Crystal; Case; Method; Remark; Length of the new O-Hf bond in the product [Å]
amorphous HfO2 film surface carrying 6.7 fluorine atoms per nm²; ligand transfer F* + Sn(acac)2 → acac* + SnF(acac), which hands acac to a top Hf atom (originally bonded to 5 F and 1 O), simulation cell with a 1.19 nm² cross-section parallel to the surface; r2SCAN+rVV10; "one patch of a glass that a learned potential made; the surface is metastable, as it has a lower form"; 2.15